DFT results

YMn2Si2 (I4/mmm) by SCAN → ΔHf -0.62 eV/atom
Li2CaMo6Se8 (P-1) by r²SCAN → ΔHf -0.91 eV/atom
Na3Mg2SbO6 (C2/m) by r²SCAN → ΔHf -2.25 eV/atom
Mg8UO4(SO4)7 (Cmm2) by r2SCAN0 → ΔHf -2.25 eV/atom
Li2PbO2 (C2/c) by r²SCAN → ΔHf -1.63 eV/atom
KSnP (P6_3mc) by r2SCAN+rVV10 → ΔHf -0.47 eV/atom
Sr3YBiSe3 (I-43m) by r²SCAN → ΔHf -2.02 eV/atom
V2SiO5 (P-1) by r2SCAN+U → ΔHf -2.74 eV/atom
Sc8RuPd5Cu2 (P4/nmm) by r²SCAN → ΔHf -0.71 eV/atom
Ga4As2O9 (Pmc2_1) by r²SCAN → ΔHf -1.78 eV/atom
La5Si4 (P41212) by r²SCAN → ΔHf -0.77 eV/atom
BiScS3 (R3c) by r²SCAN → ΔHf -1.27 eV/atom